Computed values

At the HISS level, zinc tungstate (P2/c, No. 13) shows a theoretical lowest direct bandgap of 5.402 eV.

At the HSE06 level, AcScSeO6 (P312) (on the lattice of AcScTeO6) shows a theoretical lowest direct bandgap of 3.725 eV.